Crystal & Symmetry & Case & Functional & Remark & Result \\
\hline
Sc2Rh4Ag2B & I4/mmm & - & HSE06 & - & formation energy per atom -0.73 eV atom⁻¹ \\
NpAl4 & Imma & (100) surface, 4.4 Å film & r2SCAN & not the ground state; doubtful & near-Fermi-level density of states (DOS, window half-width ≈ 0.2 eV) 0.555 states/eV per atom; spin polarisation of the electronic states near the Fermi level -11.79 % \\
CrAlF6 & R-3 & (11-20)-oriented surface, d_slab = 9.9 Å & PBEsol & - & maximum spin magnetic moment on a single atom 2.496 μ_B \\
In3Al2P2As3 & Imm2 & neutral As vacancy (next to 2 Al and 2 In), 30-atom cell, from the pure elements & HSE06 & doubtful: it includes the strain energy of another functional's geometry & E_f 3.62 eV \\
MnAlSi & I4mm & (110)-oriented surface, d_slab = 8.5 Å & vdW-DF-C09 & - & maximum spin magnetic moment on a single atom 2.016 μ_B \\
Co3Cu4 & Imm2 & (110)-oriented surface, d_slab = 10.1 Å & BLYP & - & calculated VBM–CBM gap 0.00 eV \\
Nb2AsP & C2 & substitutional Ta on the Nb site (site 5 of 5), 1/16 substitution & PBEsol & doubtful & calculated energy gap between occupied and unoccupied states 0.000 eV \\
Nb3MoRu2 & P4/mmm & (110)-oriented surface, d_slab = 6.7 Å & PET-OMat-S (machine-learned potential) & - & E_surf 2.26 J m-2 \\
TiVMo2Pd2 & Imma & - & WC & - & near-Fermi-level density of states (DOS, window half-width ≈ 0.4 eV) 0.710 states/eV per atom \\
CuF3 & P6322 & neutral Cu vacancy, periodic cell with 24 atoms & r2SCAN+D3(BJ)-ATM & - & maximum spin magnetic moment on a single atom 1.117 μ_B \\
B2 CoFe & Pm-3m & Ir substituting for Co, 1 in 16 & PBEsol & - & energy of substitution 0.34 eV \\
VMo2CrN4 & P3m1 & substitutional Ti on the vanadium site, 1/4 substitution & HSE06 & doubtful: it includes the strain energy of another functional's geometry & energy of substitution -2.93 eV \\
CdHg2STe2 & Imm2 & - & r2SCAN & - & formation energy per atom -0.34 eV atom⁻¹ \\
Ti2CuAl3 & P63/mmc & (10-10) surface, 13.3 Å film & LDA & - & total magnetic moment per atom 0.00 μB per atom \\
Zr3GeO8 & I-42m & neutral antisite Ge on the Zr sublattice (4-fold site), periodic cell with 24 atoms & HSE06 & - & calculated widest DOS gap near the Fermi level E_F 5.556 eV; calculated energy gap between occupied and unoccupied states 5.556 eV \\
1T-NbTe2 & P-3m1 & - & MS2 & - & near-Fermi-level density of states (DOS, window half-width ≈ 0.4 eV) 0.582 states/eV per atom \\
Au2Cu4Sn5Bi & P3m1 & neutral Sn vacancy (site 3 of 5), periodic cell with 36 atoms & SOGGA & - & near-Fermi-level density of states (DOS, window half-width ≈ 0.4 eV) 0.379 states/eV per atom \\
D011 NiAl3 & - & substitutional Pd on the Ni site, 1/8 substitution & r2SCAN & - & energy of substitution -0.16 eV \\
CsKPdH2 & I4mm & (110)-oriented surface, d_slab = 6.0 Å & HLE17 & - & E_vac − E_CBM 1.38 eV \\
Rh3Pd & P4/mmm & - & r2SCAN & - & near-Fermi-level density of states (DOS, window half-width ≈ 0.4 eV) 1.427 states/eV per atom \\
Ti2TaVN2 & P4mm & - & PBEsol & doubtful: the cell and its end members may not have kept one structure & ΔE_mix vs. P4/nmm TiVN and P4/nmm TiTaN 37.51 meV/atom \\
Y3Ag8 & C2/m & - & MACE-MPA-0 (machine-learned potential) & - & formation energy per atom -0.25 eV atom⁻¹ \\
VSe2 & R3m & 2D sheet, 3-layer slab & r2SCAN+rVV10 & - & calculated VBM–CBM gap 0.20 eV \\
NbSe2Cl2 & P-1 & 2D sheet, number of layers: 1 & HSE06+D3 & - & electron effective mass m* 1.32 mₑ \\